Simulation summary

Crystal & Symmetry & Case & Functional & Remark & Surface energy [J/m²] \\
\hline
SrGa$_{2}$O$_{4}$ (strontium gallium oxide) & P2$_{1}$/c, no. 14 & (0 1 0) slab & r2SCAN meta-GGA & - & 1.2 \\
Gd$_{2}$BiO$_{2}$ (gadolinium bismuth oxide) & I4/mmm, no. 139 & (1 0 1) slab & r²SCAN+rVV10 & - & 1.0 \\
Hf$_{2}$Zr$_{6}$N (hafnium zirconium nitride) & P$\bar{3}$m1, no. 164 & (10$\bar{1}$0) slab & r2SCAN meta-GGA & - & 1.9 \\
Os-Ir-Al compound OsIrAl$_{2}$ & Fm$\bar{3}$m, no. 225 & (1 1 0) slab & r2SCAN meta-GGA & - & 2.6 \\
Sr-Ag-Al compound Sr$_{2}$Ag$_{2}$Al & Fdd2, no. 43 & (1 0 1) slab & DFT (PBEsol) & - & 0.7 \\
AlB2-type YB2 & P6/mmm & (10-11) surface & r²SCAN+rVV10 & - & 2.0 \\
MgCl$_{6}$ (magnesium chloride) & C2/m, no. 12 & (2 0 $\bar{1}$) slab & r²SCAN+rVV10 & perhaps lowered by a distortion & 0.2 \\
MgFeGaO$_{4}$ (magnesium iron gallium oxide) & P4$_{1}$22, no. 91 & (1 1 0) slab & r²SCAN+U & - & 1.5 \\
Ge$_{2}$Te$_{2}$Se & Cmc2$_{1}$, no. 36 & (0 2 1) slab & r²SCAN+rVV10 & - & 0.3 \\
LaPd$_{3}$Sb$_{2}$ (lanthanum palladium antimonide) & C2/m, no. 12 & (2 0 1) slab & r2SCAN meta-GGA & - & 1.0 \\
Li$_{2}$PbGeS$_{4}$ & I$\bar{4}$2m, no. 121 & (1 0 1) slab & r²SCAN+rVV10 & - & 0.5 \\
Sc3AsTe & P21/m & (001) surface & r²SCAN+rVV10 & - & 1.0 \\
Zr2Zn3Al & R-3m & (10-14) surface & r2SCAN meta-GGA & - & 1.8 \\
Bi$_{3}$CoNb$_{12}$O$_{36}$ (bismuth cobalt niobium oxide) & P1, no. 1 & (1 0 $\bar{2}$) slab & r2SCAN meta-GGA & perhaps lowered by a distortion & 0.8 \\
Dy2PtAl4Si2 & I4/mmm & (101) surface & r2SCAN meta-GGA & - & 1.3 \\
Ti-W compound TiW$_{7}$ & P4/mmm, no. 123 & (1 0 1) slab & r2SCAN meta-GGA & - & 3.7 \\
Ba3Sn2S7 & P21/c & (011) surface & r²SCAN+rVV10 & - & 0.6 \\
TmPt3Si2 & C2/m & (001) surface & r2SCAN meta-GGA & - & 1.6 \\
HfSnO$_{3}$ (hafnium tin oxide) & Amm2, no. 38 & (1 0 0) slab & r²SCAN+rVV10 & - & 1.1 \\
Hf-Ru-Cu compound Hf$_{4}$RuCu & F$\bar{4}$3m, no. 216 & (1 0 0) slab & r2SCAN meta-GGA & - & 2.1 \\
V$_{3}$O$_{5}$ (vanadium oxide) & P2/c, no. 13 & (1 0 0) slab & r2SCAN meta-GGA & - & 1.2 \\
La-Ir-Au-Ga compound La$_{8}$Ir$_{24}$AuGa$_{15}$ & Cmm2, no. 35 & (1 1 0) slab & r2SCAN meta-GGA & - & 1.6 \\
LuRh2Tl & Fm-3m & (110) surface & r2SCAN meta-GGA & - & 1.3 \\
Zr$_{3}$O$_{2}$ (zirconium oxide) & R$\bar{3}$c, no. 167 & (10$\bar{1}$0) slab & DFT (PBEsol) & - & 1.9 \\
Sm-Zr-Pt compound SmZrPt$_{6}$ & Fm$\bar{3}$m, no. 225 & (3 3 1) slab & r2SCAN meta-GGA & - & 2.0 \\
Cu$_{16}$Cd$_{7}$FeSn$_{8}$Te$_{16}$S$_{16}$ & Fmm2, no. 42 & (1 1 1) slab & r²SCAN+rVV10 & - & 0.5 \\
FeVTe2 & P-3m1 & (20-21) surface & r2SCAN meta-GGA & perhaps lowered by a distortion & 0.5 \\
La-Ru-Ir compound La$_{27}$RuIr$_{17}$ & P1, no. 1 & (0 1 $\bar{1}$) slab & r2SCAN meta-GGA & - & 0.8 \\
W-Mo compound WMo & Cmmm, no. 65 & (1 3 1) slab & r2SCAN meta-GGA & - & 3.4 \\
Ta-V-Os compound Ta$_{2}$V$_{3}$Os & R$\bar{3}$m, no. 166 & (01$\bar{1}$2) slab & r2SCAN meta-GGA & - & 3.3 \\
AgSn$_{2}$Se$_{3}$ (silver tin selenide) & Immm, no. 71 & (1 2 3) slab & r²SCAN+rVV10 & - & 0.5 \\
SrRhAl$_{4}$Si$_{2}$ (strontium rhodium aluminum silicide) & P4/mmm, no. 123 & (1 0 1) slab & r2SCAN meta-GGA & - & 1.1 \\